Calculated properties

When CsCr(SO4)2 in No. 12 is calculated with r2SCAN+U, the volume is 15.1 Å^3/atom.